Calculated properties

Calculations on a silver-for-iridium substitution (13-fold site) in Al4Ir5Hf (space group #123) (substituted fraction x = 1/20) with DFT (r2SCAN) yield a substitution energy of 2.26 eV.
Calculations on a silver-for-magnesium substitution in Cu2MgSrSi2 (space group #164) (substituted fraction x = 1/4) with DFT (r2SCAN) yield a substitution energy of 0.97 eV.
With MACE-MPA-0 (machine-learned potential), we obtain for In substituting for Au (14-fold site) in BaAu8Cu4 (space group C2/m) (1 in 16) a substitution energy of -0.20 eV.
Calculations on Fe substituting for Mo (next to 3 Se and 3 Te) in Mo2Se3Te (space group P3m1) (1 in 8) with rev-vdW-DF2 yield a substitution energy of 1.76 eV.
With DFT (PBEsol), we obtain for an aluminum-for-tin substitution in SnPt2Si2 (space group #194) (substituted fraction x = 1/8) a substitution energy of -0.62 eV.
With vdW-DF2, we obtain for a titanium-for-scandium substitution in Rh3ScC (space group #221) (substituted fraction x = 1/8) (remark: doubtful: it includes the strain energy of another functional's geometry) a substitution energy of 1.45 eV.
With DFT (r2SCAN), we obtain for Rh substituting for Si in hexagonal WSi2 (space group P6222) (1 in 18) a substitution energy of 0.22 eV.
Calculations on Zn substituting for As (8-fold site) in NbAs2 (space group C2/m) (1 in 24) with DFT (PBEsol) yield a substitution energy of 2.13 eV.
With DFT (r2SCAN), we obtain for an indium-for-cadmium substitution (site 3 of 4) in ordered CdSe0.5Te0.5 (space group #8) (substituted fraction x = 1/16) a substitution energy of 0.91 eV.
Calculations on a chromium-for-vanadium substitution in TaWVC3 (space group #156) (substituted fraction x = 1/4) with DFT (LDA) (remark: doubtful: it includes the strain energy of another functional's geometry) yield a substitution energy of 1.55 eV.
Calculations on a copper-for-zinc substitution in ZnCaSi (space group #194) (substituted fraction x = 1/8) with DFT (LDA) (remark: doubtful: it includes the strain energy of another functional's geometry) yield a substitution energy of 0.07 eV.
Calculations on a strontium-for-silver substitution in L12 AgPt3 (space group #221) (substituted fraction x = 1/8) with hybrid DFT (HSE06) yield a substitution energy of -0.92 eV.
Calculations on a carbon-for-nitrogen substitution (site 3 of 8) in ordered In0.125Ga0.5Al0.375N (space group #6) (substituted fraction x = 1/16) with SevenNet-0 (machine-learned potential) yield a substitution energy of 3.23 eV.
Calculations on a rhenium-for-tungsten substitution (6-fold site) in W2Hf (space group #194) (substituted fraction x = 1/24) with SCAN+rVV10 (remark: doubtful: it includes the strain energy of another functional's geometry) yield a substitution energy of -0.75 eV.
Calculations on a nitrogen-for-oxygen substitution (next to 1 Cd and 5 Mg) in ordered Mg0.75Cd0.25O (space group #65) (substituted fraction x = 1/16) with MACE-MPA-0+D3(BJ) (machine-learned potential) yield a substitution energy of 4.65 eV.
With hybrid DFT (HSE06), we obtain for a cadmium-for-zinc substitution (site 4 of 7) in Zn7S4Se3 (space group #8) (substituted fraction x = 1/14) a substitution energy of 0.48 eV.
With hybrid DFT (HSE06), we obtain for Al substituting for Ge (next to 4 Cu and 4 V) in ZrVCu2Ge4 (space group P4mm) (1 in 16) a substitution energy of -0.20 eV.
Calculations on a platinum-for-silver substitution in AgCN4H4 (space group #2) (substituted fraction x = 1/4) with SevenNet-0+D3(BJ) (machine-learned potential) yield a substitution energy of 0.72 eV.
With DFT (r2SCAN), we obtain for a rubidium-for-potassium substitution (site 2 of 2) in HgPbK2Cl6 (space group #146) (substituted fraction x = 1/6) a substitution energy of -0.07 eV.
With DFT (r2SCAN), we obtain for Zr substituting for V in Ta2V3Mo (space group R-3m) (1 in 12) a substitution energy of 1.72 eV.
With BEEF-vdW, we obtain for a lithium-for-magnesium substitution in InNi2Mg (space group #123) (substituted fraction x = 1/8) a substitution energy of 0.37 eV.
With hybrid DFT (HSE06), we obtain for a germanium-for-silicon substitution (site 1 of 2) in PtMoHf2Si2 (space group #26) (substituted fraction x = 1/8) a substitution energy of 0.28 eV.
Calculations on an aluminum-for-carbon substitution (site 1 of 2) in ZnSrC2N4 (space group #11) (substituted fraction x = 1/8) with DFT (PBEsol) yield a substitution energy of 3.11 eV.
With DFT (PBEsol), we obtain for a sodium-for-barium substitution in CaBa2S3 (space group #164) (substituted fraction x = 1/8) a substitution energy of 3.64 eV.